Compound  Space group  System  Theory  Remark  Result
Al_3 cluster on H-terminated 4H-SiC(0001) (one H per top-layer Si atom)  -  most stable cluster geometry obtained, surface reaction not included  r2SCAN+rVV10  this method missed its lab check  E$_b$/n relative to isolated adatoms (positive = attractive) 1.19 eV; energy cost of splitting off one atom as an isolated adatom 1.98 eV; formation energy per atom relative to the bulk metal 2.25 eV; average binding energy per atom of the supported cluster, free-atom reference (positive = bound) 1.49 eV
Si dangling-bond defect backed by Ge, O and Si, one each, near the interface of HfO$_2$/SiO$_2$ on Si$_{0.75}$Ge$_{0.25}$(001) strained to Si  -  0.6 Å into the Si0.75Ge0.25 from interface 1, the upper (001) face of Si0.75Ge0.25 against SiO2, total charge 0, reaction: Si• + H2 → Si-H + H  DFT-r2SCAN  one path at one site in one model; the released atom ends up bonded, not free; the same calculation in HSE06 missed its lab check  barrier for the forward reaction 0.81 eV
hexagonal B2 Ti1  P6/mmm  oxygen trapped by the boron vacancy, O coordination: 1 B, incl. E$_f$(V_B) vs. elemental B, O source: O$_2$ gas  r2SCAN+rVV10 on rescaled r2SCAN geometries  not checked against measurements  solution energy without ZPE correction 2.38 eV; heat of solution with the ZPE correction calculated in r2SCAN 2.43 eV
gaseous Te(SiH3)Cl  -  name: chloro(silyl)tellurium  binary-encounter-Bethe (BEB) theory on Hartree-Fock orbitals with an ωB97M-V threshold  not checked against measurements  maximum total electron ionization cross section σ$_{max}$ 12.6 Å²; incident electron energy at maximum ionization cross section 59 eV
amorphous 4:1:1 indium-gallium-zinc oxide  -  O atom (of a hydroxyl; neighbours In at 2.11 Å (which has 5 O), In at 2.15 Å (5 O); H at 0.990 Å; 0.99 Å from the defect) at interstitial H (charge +1; as a hydroxyl; nearest metals In at 2.6 Å, In at 2.6 Å, In at 2.7 Å, In at 3.2 Å and In at 3.5 Å), broadened by 1 eV, energy scale aligned to the experimental peak of ZnO  LAK with a full core hole on r2SCAN geometries  not checked against measurements; a learned potential made the glass; the structure isn't a minimum in HSE06  cross section at the 1st of 2 maxima in the O K-edge NEXAFS spectrum 1.26 Mb; oxygen K-edge photoabsorption cross section at peak 2 of 2 0.40 Mb
O vacancy in the near-interface region of SiO$_2$ on strained Si$_{0.5}$Ge$_{0.5}$(001) (matched to Si)  -  a-SiO$_2$, distance to interface 2: 0.7 Å, site coordination: 2 Si, E$_F$ = E$_{VBM}$(Si$_{0.5}$Ge$_{0.5}$), reference: O$_2$ molecule  DFT-HSE06  one site in one model; includes a wider rearrangement of the stack; the carrier is trapped on other atoms nearby; not converged with the cell's size; not checked against measurements  defect formation energy E$_f$ for q = -2 8.65 eV
gas-phase RuF(CO) fragmenting into Ru(CO) and atomic fluorine  -  -  B2GP-PLYP-D3(BJ)//ωB97X-D3(BJ)  not checked against measurements  0 K bond dissociation energy 4.21 eV
cubic Pt  Fm$\bar{3}$m  unsupported 0.78-nm-thick nanosheet with (100) faces, made, 4 monolayers, 300 K, transport along [011]  r2SCAN on rescaled PBEsol geometries  not checked against measurements  conductance per unit width in the ballistic limit 15.3 G₀/nm; ballistic conductance normalised to cross-sectional area 1.50 ×10¹⁵ S/m²; specific ballistic conductance (G/A) divided by its bulk value 0.739; relative conductivity σ/σ$_{bulk}$ (constant-τ approximation, same τ for both) 0.515
the reaction AlH2(N(CH3)3)* → AlH(N(CH3)3)* + H* on Ni(111)  -  -  optB88-vdW//rev-vdW-DF2  the same calculation in rev-vdW-DF2 missed its lab check  barrier height from the adsorbed reactant to the transition state 0.04 eV
polar orthorhombic ZrO$_2$ whose cation sites are 3.12% La and 3.12% Y, with 1.56% of the O sites vacant to compensate  -  σ = 0, single SQS configuration, Zr$_{30}$LaYO$_{63}$  DFT-HSE06  not checked against measurements  B$_H$ 197 GPa; G$_H$ 100 GPa
uncovered (111) face of iridium  -  C atom (in C2H6N; bonded to 3 H and N; one of 2 alike) of reacted ZrCp(NMe2)3 (split into C9H17N2Zr (on Ir) and C2H6N (on Ir)), adsorbate coverage of 0.98 per nm²  r2SCAN on r2SCAN+rVV10 geometries  other products may be lower  Q$_{Bader}$ of C (ground state) 0.39 e; Bader charge on C in the core-hole state, including the charge of the hole -0.75 e; increase in the adsorbate's Bader electron population with the core hole (an overestimate of the charge transfer) 0.67; spread of the C 1s initial-state shifts across like atoms (highest minus lowest) 0.16 eV
Ruddlesden-Popper Sr3Ti2O7 with 4 Ca for Sr in 2 formula units  -  lowest arrangement found, stress-free, space group Cmc21  DFT-PBEsol  not checked against measurements  computed energy gap 2.2 eV
gas-phase dissociative ionization e⁻ + Mo(tBu)F5 → Mo(tBu)F4⁺ (as loosely held pieces) + F + 2 e⁻  -  -  ωB97M-V//ωB97X-D3(BJ)  not checked against measurements  thermochemical threshold E$_{th}$(0 K) 11.09 eV
uncovered (110) face of molybdenum  -  O atom (bonded to 3 Mo of the surface; one of 2 alike) of reacted RuO4 (split into ORu (on Mo) and 3 × O (on Mo)), adsorbate coverage of 0.89 per nm²  r2SCAN ΔSCF on r2SCAN+rVV10 geometries  not checked against measurements; other products may be lower  O 1s binding energy shift relative to O bonded to Ru in gas-phase RuO$_4$ (work function of the adsorbate-free surface added) -4.53 eV; initial-state O 1s chemical shift referenced to Ru-bonded O in the free RuO$_4$ molecule, after adding the surface's pre-adsorption work function -1.54 eV; O 1s BE shift due to final-state effects, referenced to O bound to Ru in RuO$_4$ vapor (WF of the adsorbate-free surface added to the BE) -2.99 eV
the aqueous cleavage of the In-O bond of InF2(H2O)-OIn(OH)2(H2O) (a cluster model of In2O3) by HF2⁻  -  3 further explicit waters, etchant at 1 mol/L, a path on which the metal first binds the new group  LC-ωPBE-D3(BJ)/SMD//B3LYP-D4  this method missed its lab check; includes the metal's uptake of water; the metal may hold too few waters; forms with a further bridge, which can be much lower, were left out  free energy of the pre-reaction complex with respect to the isolated reactants at 25 °C -49.1 kJ/mol; activation free energy from the separated reactants to the first transition state (In–F bond formation) at 25 °C -33.6 kJ/mol; G(first intermediate) − G(separated reactants) at 25 °C (intermediate with the bond intact and a new non-water group on the metal) -81.8 kJ/mol; Gibbs free energy change ΔG on going from the separated reactants to the second TS (In–F bond formation) at 25 °C -42.0 kJ/mol; Gibbs free energy of the second intermediate (bond intact, new non-water ligand on the metal) relative to the separated reactants at 25 °C -88.2 kJ/mol; Gibbs free energy change from the isolated reactants to transition state 3 (indium–oxygen bond scission) at 25 °C -37.5 kJ/mol
lanthanum-doped wurtzite AlN (16.7% of cation sites) with dopants only in alternate basal planes  -  fully relaxed Al$_{40}$La$_8$N$_{48}$ supercell  r2SCAN+rVV10  -  average QTAIM atomic charge of Al 2.48 e; average QTAIM atomic charge of La 1.77 e; average QTAIM atomic charge of N -2.36 e
amorphous 4:2:3 indium-gallium-zinc oxide  -  Zn atom (bonded to 4 O; 3.96 Å from the defect) at an O vacancy holding one H (charge -1; as H on metal; the missing O was bonded to 1 In, 1 Ga and 1 Zn; nearest metals Zn at 1.8 Å, In at 1.8 Å, In at 2.8 Å, In at 2.9 Å and Ga at 3.1 Å)  DFT-r2SCAN  not checked against measurements; a learned potential made the glass; metals trap two of the electrons, and in HSE06 such forms are almost never as stable as charge +1; without the cell's charged background, about 0.2 eV higher per unit of positive charge; with the core hole its sign may differ  initial-state Zn 1s core-level binding energy shift relative to the Zn average in the defect-free film -0.07 eV; Zn 1s binding energy shift without final-state effects, relative to the same atom in the absence of the defect -0.03 eV
Si0.5Ge0.5(100)-(2×1), with one H on each dimer atom  -  etch step (*Ge)(*GeH)(*Si)SiH + HCl(g) → (*GeH)(*Si)SiHCl + *GeH (HCl breaking the Si-Ge back bond), at the Si that starts bonded to H at 1.49, Si at 2.36, Ge at 2.40 and Ge at 2.45 Å, whose 2.40 Å bond breaks, 1.22 nm² cell  rev-vdW-DF2//r2SCAN+rVV10  not checked against measurements; one random arrangement of the alloy  pre-reaction adsorption energy (negative = favorable) -0.20 eV; energy of reaction (infinitely separated reactants to product) -0.04 eV
gaseous MoHCl4  -  name: tetrachlorohydridomolybdenum  ωB97M-V without VV10//ωB97X-D3(BJ)  not checked against measurements  electronic contribution to the mean static polarizability 16.2 Å³
amorphous SiO2 with 4.1 OH per nm²  -  reaction OH* + aniline → NHPh* + H2O, 1.45 nm² cell  rev-vdW-DF2//r2SCAN+rVV10  not checked against measurements; one patch of a glass that a learned potential made; the slab has a lower form  reaction energy between isolated reactants and isolated products 0.47 eV
disordered RuO2 layer on Ru(0001), with 3.8 OH per nm² (a model of ruthenium's native oxide)  -  inhibitor layer of bis(dimethylamino)dimethylsilane (bound by SiMe2(NMe2)2 + H* → SiC4H12N* + C2H7N), 1.57 nm² cell  rev-vdW-DF2//r2SCAN+rVV10  r2SCAN+rVV10 missed its lab check on layers' densities and losses; its electronic state is in doubt; one patch of a glass that a learned potential made  reaction energy per additional molecule on increasing the coverage from 0 to 0.6 nm⁻² -1.20 eV; reaction energy per additional molecule on increasing the coverage from 0.6 to 1.3 nm⁻² -1.12 eV; reaction energy per additional molecule on increasing the coverage from 1.3 to 1.9 nm⁻² -0.79 eV; reaction energy per additional molecule on increasing the coverage from 1.9 to 2.5 nm⁻² -0.04 eV
an isolated pair of neutral Ar and Br atoms  -  lowest electronic state found, spin-unrestricted  scalar-relativistic r2SCAN  -  difference between the numbers of majority- and minority-spin electrons at 1.1 Å 1; difference between the numbers of majority- and minority-spin electrons at 1.2 Å 1; difference between the numbers of majority- and minority-spin electrons at 1.3 Å 1; difference between the numbers of majority- and minority-spin electrons at 1.4 Å 1; difference between the numbers of majority- and minority-spin electrons at 1.5 Å 1; difference between the numbers of majority- and minority-spin electrons at 1.6 Å 1
tetragonal Al2 Cu1  I4/mcm  iodine interstitial defect ($\mathrm{I_{i}}$), most favorable site, I coordination: 8 Al + 4 Cu, host Al off-lattice, referenced to HI with H$_2$ as product  DFT-r2SCAN  not checked against measurements; the small cell strains the interstitial, raising its energy  solution energy without ZPE correction 4.66 eV; solution energy E$_{sol}$ including zero-point energy 4.68 eV
bixbyite In2O3  Ia-3  interstitial O next to interstitial O, charge +1, spin 1/2, about C1 symmetry, nucleus: In with 6 O at 2.11 to 2.24 Å, 4.63 Å from the atom with the most spin  DFT-HSE06  the isotropic part lacks core polarization  A$_{iso}$(¹¹⁵In) -6.22 MHz; ¹¹⁵In anisotropic HF coupling A$_{aniso}$ (A∥ = A$_{iso}$ + 2A_aniso) 0.26 MHz